1. α-cristobalite SiO2(101) with 4.9 single silanols per nm², reaction O-SiH2(NEt2)* + H2 → O-SiH3* + HNEt2 (co-reactant's ligand exchange; following O-H* + SiH2(NEt2)2 → O-SiH2(NEt2)* + HNEt2; the grafted Si is bonded to one O of the surface), 1.63 nm² cell: RPBE//r2SCAN+rVV10 (remark: r2SCAN+rVV10 missed its lab check on barriers; a lower path may exist) energy barrier relative to the adsorbed reactants 1.86 eV, E_TS relative to the separated reactants 1.96 eV, activation barrier for the reverse reaction, starting from the adsorbed products 1.41 eV, overall activation energy (maximum energy increase from any state to any later state, including desorption) 1.96 eV
2. clean GaAs(110), surface Ga atom (bonded to 3 As, and to F of the adsorbate; 0.2 Å below the adsorbate-free surface's top heavy atom) beside reacted XeF2 (split into Xe (with no bond to the surface), F (on Ga) and F (on As)), θ = 0.74 nm⁻²: r2SCAN+rVV10 (remark: other products may be lower) shortest Ga-As bond distance 2.42 angstrom, max. Ga-As bond distance 2.55 angstrom, r(Ga_surf–F_ads) 1.78 angstrom
3. Al₃Ni₂ in P3̄m1, No. 164, Ga_Ni: optB86b-vdW on r2SCAN geometries (remark: not checked against measurements) solution energy of Ga relative to bulk Ga and bulk Ni 1.62 eV
4. bare Cu(111), I atom (bonded to C, and to 3 Cu of the surface) of intact adsorbed CF3I, coverage 1.14 per nm²: PBEsol ΔSCF on r2SCAN+rVV10 geometries (remark: not checked against measurements) I 3d5/2 BE shift (after adding the work function of the surface without adsorbates, reference: I attached to C in CF₃I vapor) -2.48 eV
5. beta-Ga₂O₃, Mo_Ga, on Ga bonded to 6 O at 2.00 Å on average, magnetization 1 μB per cell at charge +2 and 2 μB per cell at charge +1: r2SCAN (remark: such barriers missed their lab check, and real ones can be far lower) Marcus barrier for electron capture in charge state +2 0.14 eV
6. cleavage of the Si–N bond of the silicon nitride cluster model SiF₃-NHSiH₃ by H₃PO₄ in aqueous solution, no extra explicit waters, [etchant] = 1 mol/L, by an associative mechanism: r2SCAN-D4/SMD//B3LYP-D4 (remark: this method missed its lab check; no saddle was found, so a constrained structure stands in for it) relative Gibbs energy of TS1 (Si-O formation, 25 °C, separated reactants taken as zero) 28.2 kJ mol⁻¹
7. the gas-phase protolysis Ta((CH3)3CN)(N(CH3)2)3 + (CH3)3CNH2 → Ta((CH3)3CNH)((CH3)3CN)(N(CH3)2)2 + HN(CH3)2: transition-state theory with Eckart tunneling on ωB97M-V//ωB97X-D3(BJ) (remark: this method missed its lab check on rates) log10 of the per-collision reaction probability at 100 °C in the high-pressure limit -8.3, log10 of the per-collision reaction probability at 200 °C in the high-pressure limit -8.0, log10 of the per-collision reaction probability at 300 °C in the high-pressure limit -7.8, log10 of the per-collision reaction probability at 400 °C in the high-pressure limit -7.7
8. hexafluoroacetylacetone in its enol form on the clean tantalum (110) surface, adsorbed without dissociation, 0.81/nm²: vdW-DF2 (remark: the same calculation in r2SCAN+rVV10 missed its lab check) E_ads (negative for stable adsorption) -2.86 eV
9. interstitial Ir in H-free amorphous SiOC at 9% C, charge state q = 0, lowest-energy site per supercell, averaged over supercells: r2SCAN+rVV10 on r2SCAN geometries (remark: not checked against measurements; the glass is a bond-switching model; the glass settled further in some cells) heat of solution relative to bulk Ir 3.73 eV, E_sol (ref. free Ir atom) -3.85 eV
10. wet-etch step in which H₃PO₄ in water breaks the Si-O bond of the SiO₂ cluster model Si(OH)₃-OSiH₃, no extra explicit waters, [etchant] = 1 mol/L, by an associative mechanism: PBE0-D3(BJ)/SMD//B3LYP-D4 (remark: this method missed its lab check) Gibbs free energy barrier at 25 °C (largest rise from the reactants or any preceding minimum) 74.7 kJ mol⁻¹, lg(k/s⁻¹) per bond from Eyring theory at 25 °C and c(etchant) = 1 mol/L -0.3
11. TiB2 in P6/mmm, Zn on Ti's site: RPBE on r2SCAN geometries (remark: not checked against measurements; may not be converged with the cell's size) solution energy of Zn relative to bulk Zn and bulk Ti 4.82 eV
12. molybdenite (MoS₂) in P6₃/mmc, No. 194, Hᵢ-Ti_Mo associate, 2H polytype, at the measured lattice, charge -1, atom: Ti with 6 S at 2.39 to 2.42 Å, part of the defect: r2SCAN ΔSCF (remark: such values missed their lab check, which had only other elements) Ti 2p binding energy minus that of titanium substituting for molybdenum in charge state -2 0.50 eV, Ti 2p BE shift due to initial-state effects, relative to the Ti-on-Mo defect at q = -2 0.52 eV, final-state screening term in ΔE_B(Ti 2p) relative to Ti_Mo(q = -2) -0.02 eV
13. clean Ge(001)-(2×1), reaction PH2C(CH3)3(g) → PHC(CH3)3* + H* (dissociative adsorption) at the two atoms of one dimer (bare Ge and bare Ge), A = 2.56 nm² per surface cell: transition-state theory on rev-vdW-DF2//r2SCAN+rVV10 (remark: r2SCAN+rVV10 missed its lab check on barriers) base-10 logarithm of the rate constant (s⁻¹) at 300 °C, with the adsorbed state as the initial state 5.9, base-10 logarithm of the rate constant (s⁻¹) at 400 °C, with the adsorbed state as the initial state 7.0, base-10 logarithm of the rate constant (s⁻¹) at 500 °C, with the adsorbed state as the initial state 7.7
14. sublimation 1/2 La2(C5H4Me)4(OiPr)2(s) → LaC15H21O(g), molecular solid in P21/c, primitive cell of 2 formula units, assumed to pack like the corresponding yttrium compound: rev-vdW-DF2 (remark: this method missed its lab check on differences between like compounds; this functional's sublimation energies depend on the pseudopotentials) static-lattice sublimation energy 194.7 kJ mol⁻¹, estimated sublimation enthalpy ΔH_sub at 298 K (static ΔE_sub − 2RT) 189.8 kJ mol⁻¹
15. rock-salt MgO, V_O-Na_Mg associate, defect charge of +1: r2SCAN average partial charge from Bader analysis of 4 oxygen atoms 2.4 Å away from the defect center -1.65 e, average partial charge from Bader analysis of 4 magnesium atoms 2.5 Å away from the defect center 1.65 e, average partial charge from Bader analysis of 4 oxygen atoms 3.1 Å away from the defect center -1.68 e, QTAIM charge of a single O atom 3.2 Å away from the defect centre -1.65 e, QTAIM charge of a single Mg atom 3.4 Å away from the defect centre 1.65 e, average partial charge from Bader analysis of 4 oxygen atoms 3.7 Å away from the defect center -1.68 e
16. interstitial fluorine in amorphous In₂O₃, site where it relaxes to a fluoride ion in the -1 charge state, d(F–In) = 2.17, 2.19, 2.59 Å, E_F = E_C, μ_F = ½E(F₂): r2SCAN (remark: a learned potential made the glass; not checked against measurements; one site in one model) formation energy in charge state -1 -2.67 eV